Computed values

- hydroxylated monoclinic ZrO$_2$($\bar{1}$11) slab carrying 4.5 bridging OH groups per square nanometer, band of the rock of CH3 bonded to Si (mixed with the antisymmetric Si-C stretch of CH3 bonded to Si; the 2nd highest in wavenumber of 3 such; 2 modes per cell) at the reacting site after the step O-H* + SiMe3(NMe2) → O-SiMe3* + HNMe2, supercell cross-section 1.3 nm²: r²SCAN+rVV10 (remark: the product may have lower forms) relative weight of the specified vibration in the band 64 %
- the gas-phase dissociation VO(OMe)2 → VO(OMe) + OCH3: B2GP-PLYP-D3(BJ)//ωB97X-D3(BJ) (remark: not checked against measurements) 0 K bond dissociation energy 4.53 eV
- Sr-Ti co-doped wurtzite AlN with 12.5% Sr and 12.5% Ti on the cation sites, zero stress, single Al$_{36}$Sr$_6$Ti$_6$N$_{48}$ SQS, monodomain state: r2SCAN (remark: not checked against measurements) e33 1.21 C/m2, e31 -0.41 C/m2, e15 -0.31 C/m2, effective piezoelectric stress coefficient e$_{31}$,f of a clamped film -0.87 C/m2
- a-InGaZnO$_4$ obtained at a quenching rate of 270 K ps⁻¹, O atom (bonded to 2 Ga and 1 Zn; 3.35 Å from the defect) at an O vacancy holding one H (charge +1; as H on metal; the missing O was bonded to 1 In and 3 Zn; nearest metals Zn at 1.9 Å, Zn at 1.9 Å, Zn at 2.3 Å, In at 2.4 Å and Ga at 3.6 Å): HSE06 on r²SCAN geometries (remark: such values missed their lab check; a learned potential made the glass) ¹⁷O NMR quadrupolar coupling parameter C_Q 5.48 MHz
- thermal ALD of Ru films on a Ru(0001) substrate by alternating pulses of Ru(CH3)Cp(CO)2 and H$_2$O, doses: 10 Pa for 2 s then 100 Pa for 10 s, with 5 s purges: a mean-field microkinetic model on r²SCAN+rVV10//rev-vdW-DF2 (worse than guessing on published processes) (remark: this model missed its lab check; the model has no sink for the precursor's carbon, so any that stays limits growth; no sign that the precursor is stable) upper temperature limit of the ALD window (scanned from 50 to 400 °C) 400 °C
- reaction Ti(N(CH3)2)4(g) + Al(CH3)3(g) + 7/2 H2(g) → TiAl(s) + 4 HN(CH3)2(g) + 3 CH4(g): rev-vdW-DF2 (remark: this method missed its lab check, putting depositions too far uphill) electronic energy change of the reaction, ΔE -1.08 eV, Gibbs free energy of reaction at 200 °C and 1 bar partial pressure of each gas -1.31 eV, Gibbs free energy of reaction at 300 °C and 1 bar partial pressure of each gas -1.48 eV, Gibbs free energy of reaction at 400 °C and 1 bar partial pressure of each gas -1.64 eV
- monoclinic HfO$_2$($\bar{1}$11) hydroxylated to 2.3 bridged and 2.3 terminal OH groups/nm², surface O atom (bonded to Hf, and to Si of the adsorbate; 0.1 Å above the adsorbate-free surface's top heavy atom) beside reacted Si(nPr)Cl3 (split into C3H7Cl2Si (on Hf and O) and Cl (on Hf)), surface coverage 0.76 nm⁻²: r²SCAN ΔSCF on r²SCAN+rVV10 geometries (remark: its lab check passed, but had no case like this; other products may be lower) BE(O 1s) relative to E$_{vac}$ of the surface prior to adsorption (single-line experimental calibration) 535.90 eV, binding energy offset of the oxygen 1s photoemission peak from the substrate's own peak 0.70 eV, O 1s core-level shift excluding final-state screening, relative to the same line of the substrate 0.00 eV, O 1s XPS shift due to final-state effects, measured from the substrate's own peak 0.70 eV
- 4H-SiC, Cr$_{\mathrm{Si}}$, 4H polytype, charge -2, spin 2, on the quasi-cubic site of Si, about C3v symmetry: HSE06 spin population summed over all C atoms 0.21 electrons, spin population summed over all Cr atoms 3.40 electrons, spin population summed over all Si atoms 0.40 electrons
- gas-phase reaction Al(CH3CH(CH2)CH3)3 → Al(CH3CH(CH2)CH3)2(CH3CHCH2) + CH3: r²SCAN+rVV10//PBE0-D3(BJ) (remark: not checked against measurements) molar reaction enthalpy at 298 K 283.4 kJ mol⁻¹
- organosilicate glass (SiCOH) with CH2 as a quarter of its bridges (modelled as Si32C16O48H32), reaction Si-C + HCl → Si-Cl + H-C of one molecule with one Si-C bond, at one 1.87 Å bond picked for a low transition state, with the attacked Si bonded to 2 O and 2 C, and the leaving C to 2 H and 2 Si at angles of 109°, 110° and 111° to the bond: PBE0-D3(BJ) on r²SCAN+rVV10 geometries (remark: the same calculation in r2SCAN+rVV10 missed its lab check on reaction energies; the glass is a bond-switching model) overall reaction energy from the free gas molecule and guest-free glass to the product (negative if downhill) -0.06 eV
- zero-bias MIM junction of FE ZrO$_2$(001) (Pca2_1) with Nb(110) on both sides, 8 cation planes thick, bcc Nb strained to fit the film, abrupt single-domain model, polarization counted from cubic fluorite, at the interface that the polarization points toward: r²SCAN+rVV10 (remark: not checked against measurements; the film reconstructed here) out-of-plane separation Δz between the film's outermost cations and the electrode's terminating plane 2.59 Å, first-layer buckling of the electrode 0.58 Å, areal Bader charge density of the nearer half of the electrode 2.82 e/nm², mean Bader charge q$_{Bader}$ of the film's outermost O -1.36 e, height of the film's outermost O atom relative to its last cation plane 1.38 Å
- Ag_2 cluster on uncovered β-Si$_3$N$_4$(0001), most stable configuration found, no reaction with the surface: rev-vdW-DF2 (remark: the same calculation in r2SCAN+rVV10 missed its lab check; the surface is metastable, as it has a lower form; the flat form isn't level) energy gain per atom on clustering of isolated adatoms (positive if clustering is favourable) 0.24 eV, E$_{detach}$ (one atom to an isolated adatom) 0.48 eV, E/atom above the bulk metal 0.47 eV, binding energy per atom relative to free atoms (positive = bound) 2.30 eV
- decomposition of adsorbed CCHCHCCHCO to adsorbed CHCCHCHC and adsorbed CO on the Ir(111) surface: harmonic transition-state theory on optB88-vdW//rev-vdW-DF2 (remark: the same calculation in rev-vdW-DF2 missed its lab check on barriers) lg(k$_{fwd}$/s⁻¹) at 200 °C 10.4, lg(k$_{fwd}$/s⁻¹) at 300 °C 11.0, lg(k$_{fwd}$/s⁻¹) at 400 °C 11.5, log10 of the reverse rate constant in s⁻¹ at 300 °C, per site at unit coverages 0.6
- surface decomposition of CH$_3$C(CH$_2$)CH$_3$* to CH$_3$C(CH$_2$)CH$_2$* + H* on the Si termination of tetragonal-phase WSi$_2$(112): harmonic transition-state theory on r²SCAN+rVV10//rev-vdW-DF2 (remark: the same calculation in rev-vdW-DF2 missed its lab check on barriers) lg(k$_{fwd}$/s⁻¹) at 200 °C 7.4, lg(k$_{fwd}$/s⁻¹) at 300 °C 8.5, lg(k$_{fwd}$/s⁻¹) at 400 °C 9.3, log10 of the reverse rate constant in s⁻¹ at 300 °C, per site at unit coverages 4.5, log₁₀ of the surface reaction probability per collision from the gas phase at 300 °C 0.0
- multilayer WSe$_2$ with 5 layers in AbA-BaB-AbA-BaB-AbA registry, site letters run upward through the stack, cations lowercase and anions uppercase: r²SCAN+rVV10 (remark: not checked against measurements) CBM at 0.53 of Γ→K vs. vacuum (top surface) -3.854 eV, layer 1 character of the conduction-band minimum (bottom layer = 1) 8 %, layer 2 character of the conduction-band minimum (bottom layer = 1) 25 %, layer 3 character of the conduction-band minimum (bottom layer = 1) 33 %, layer 4 character of the conduction-band minimum (bottom layer = 1) 25 %, layer 5 character of the conduction-band minimum (bottom layer = 1) 8 %
- non-crystalline In–Ga–Zn oxide with [In]:[Ga]:[Zn] = 5:1:3, metal with the most spin at an O vacancy (charge +1): HSE06 on r²SCAN geometries (remark: not checked against measurements; a learned potential made the glass; this method's Ga and In couplings were 30 to 70% too small in two measured radicals; the isotropic part lacks core polarization; such forms are almost never the stable ones; some sites may ionize in a larger cell; some sites aren't minima in HSE06) isotropic ⁶⁹Ga hyperfine coupling (mean over 4 sites where that is Ga) 1023 MHz, isotropic ⁶⁹Ga hyperfine coupling (lowest of 4 sites where that is Ga) 579 MHz, isotropic ⁶⁹Ga hyperfine coupling (highest of 4 sites where that is Ga) 1403 MHz, scatter (1σ) of the isotropic ⁶⁹Ga hyperfine coupling (over 4 sites where that is Ga) 360 MHz
- Sc-Zn compound ScZn$_2$ (P6$_3$/mmc), r2SCAN-optimized geometry: PBEsol + Boltzmann transport with a constant mean free path (remark: the same calculation in r2SCAN missed its lab check) ordinary low-field Hall coefficient R$_H$ for B ∥ a at 295 K (negative for electrons) -0.989 ×10⁻¹⁰ m³/C, low-field ordinary Hall coeff. (295 K, B ∥ c, n-type negative) -1.06 ×10⁻¹⁰ m³/C, ordinary Hall coefficient R$_0$ in the weak-field limit at 295 K, averaged over directions (negative for electron-like carriers) -1.01 ×10⁻¹⁰ m³/C
- ordered Ge$_{0.25}$Si$_{0.75}$ (P$\bar{4}$m2), Ti$_{\mathrm{i}}$, alloy with an ordered atomic arrangement: r²SCAN with HSE06 band edges (remark: a lower state may be missing; a charge may not be stable; this method missed its lab check) highest stable charge state 2 e
- decomposition of adsorbed CHCO to adsorbed CH and adsorbed CO on the Rh(211) surface: rev-vdW-DF2 d$_{TS}$(C–C) of the breaking bond 1.64 Å, ν$_{imag}$ of the transition state (magnitude, slab frozen) 283 1/cm, Bader charge on the adsorbate in the transition state (net) -0.44 e, ZPE correction to the forward barrier -0.06 eV
- sinoite (Si$_2$N$_2$O), P$_{\mathrm{Si}}$, charge -2, spin 1/2, about C1 symmetry, nucleus: Si with 1 O at 1.62 Å and 3 N at 1.72 to 1.74 Å, 2.74 Å from the atom with the most spin: PBEsol on HSE06 geometries (remark: this charge is never the stable one; the isotropic part lacks core polarization) ²⁹Si Fermi contact term -13.3 MHz, A$_{dip}$(²⁹Si) (A∥ = A$_{iso}$ + 2A_dip) -0.91 MHz
- W (Im$\bar{3}$m), Nb$_{\mathrm{W}}$: r²SCAN + defect scattering theory (remark: spin-orbit coupling would change it) residual resistivity per atomic percent in the dilute limit 0.347 μΩ cm per at.%
- nickel silicide (NiSi) (Pnma), freestanding 0.84-nm-thick (001)-oriented thin film, 12 atomic layers thick, terminated on each side by Si 0.59 Å above the next Ni plane before relaxation, ordered top-side N adsorption at 5.9×10¹⁴ atoms/cm², [100] transport at 300 K: RPBE on rescaled r²SCAN geometries (remark: not checked against measurements) width-normalised ballistic conductance for a chemical potential shift of -0.2 eV 3.74 G₀/nm, width-normalised ballistic conductance for a chemical potential shift of -0.1 eV 4.39 G₀/nm, width-normalised ballistic conductance for a chemical potential shift of +0.1 eV 4.32 G₀/nm, width-normalised ballistic conductance for a chemical potential shift of +0.2 eV 4.69 G₀/nm
- initially bare rutile-phase SnO$_2$(110) with O replaced by Cl (2 Cl per O) at an areal density of 2.3 O nm⁻², reaction O(surface) + 2 HCl(g) → 2 Cl(surface) + H2O(g), 1.29 nm^2 surface supercell: HSE06//r²SCAN+rVV10 (remark: not checked against measurements; sensitive to the slab's thickness) average reaction energy from zero to this coverage -1.96 eV, mean energy change of the reaction on going from 1.6 nm⁻² to this coverage -1.80 eV
- zinc-blende AlSb, H$_{\mathrm{i}}$, in the q = -1 charge state: PBEsol radial distance R of the 2 nearest Al atoms from H 1.86 Å, H–Al stretching force constant for the 2 nearest Al neighbors 1.7 eV/Å², interatomic distance r(H–Al) to the 3rd through 4th closest Al atoms 2.98 Å, H–Al stretching force constant for the 3rd to 4th nearest Al atoms -0.2 eV/Å², nearest-neighbor H–Sb distance 2.99 Å, radial force constant of the shortest H–Sb pair 1.1 eV/Å²
- Mo (Im$\bar{3}$m), randomly located hydrogen interstitial defects (H_i), 12.0 for every 100 atomic sites of the perfect crystal: PBEsol DOS at E$_F$ 0.69 states/(eV atom)
- non-crystalline In–Ga–Zn oxide with [In]:[Ga]:[Zn] = 2:1:3, O atom (bonded to 2 In and 1 Ga; 3.06 Å from the defect) at an O vacancy holding one H (charge -1; as H on metal; the missing O was bonded to 1 In, 1 Ga and 2 Zn; nearest metals In at 1.9 Å, Ga at 1.9 Å, Zn at 2.4 Å, Zn at 2.4 Å and Zn at 3.4 Å): LAK on r²SCAN geometries (remark: such values missed their lab check; a learned potential made the glass; it may ionize in a larger cell; metals trap two of the electrons, and in HSE06 such forms are almost never as stable as charge +1) ¹⁷O NMR quadrupolar coupling parameter C_Q 4.07 MHz
- gas-phase dissociative ionization e⁻ + GaMe2(Me-amd) → GaMe(Me-amd) + CH3⁺ + 2 e⁻, Me-amd: N,N'-dimethylacetamidinato: B2GP-PLYP-D3(BJ)//ωB97X-D3(BJ) (remark: not checked against measurements) thermodynamic threshold energy at 0 K 13.05 eV
- brookite TiO2 with 2 Er for Ti and 1 O vacancy in 16 formula units, lowest arrangement found, stress-free: PBEsol (remark: the same calculation in r2SCAN+rVV10 missed its lab check; the rutile cell can't hold a distortion that may lower it; these methods wrongly put other TiO2 phases below rutile; the brookite cell's phonons weren't tested) ΔE vs. rutile -43.5 meV per formula unit
- amorphous In-Zn mixed oxide with a molar In-to-Zn ratio of 1:1, O atom (bonded to 3 In and 1 Zn; 2.61 Å from the defect) at an O vacancy holding two H (charge 0; as two H on metals; the missing O was bonded to 3 In and 1 Zn; nearest metals Zn at 1.9 Å, In at 2.1 Å, In at 2.2 Å, In at 2.7 Å and Zn at 3.2 Å): HSE06 on r²SCAN geometries (remark: such values missed their lab check; a learned potential made the glass) ¹⁷O NMR quadrupolar coupling parameter C_Q 2.82 MHz
- monoclinic (P21/c) Hf0.5Zr0.5O2 with Gd on 12.5% of the cation sites, Si on 6.25% of the cation sites and compensating vacancies on 3.12% of the O sites, stress-free, one quasi-random Hf13Zr13Gd4Si2O62 cell: LDA (remark: not checked against measurements; a more distorted form of the stress-free polar phase is lower) E − E_Pca2_1 -2.2 meV per formula unit
- one Mo atom on free-standing monolayer 1H-MoS2 with a vacancy of one Mo and all its six S neighbours: rev-vdW-DF2 on r²SCAN+rVV10 geometries (remark: not checked against measurements; the empty opening is metastable; leaving the opening costs more) ΔE‡ for passage through the sheet, relative to the landing site 0.70 eV
- titanium nitride (TiN) (Fm$\bar{3}$m), Cl$_{\mathrm{i}}$, a further low-energy defect structure, host N dislodged to an off-lattice position by Cl taking its site, 6 Ti and 10 N around the Cl atom, which lies 0.13 Å from the closest ideal N site: RPBE on rescaled r²SCAN geometries (remark: not checked against measurements; the small cell strains the interstitial, raising its energy) ZPE-uncorrected site energy measured from the r2SCAN-preferred chlorine site (coordination of 6 Ti and 6 N, host nitrogen displaced off the lattice sites) 0.11 eV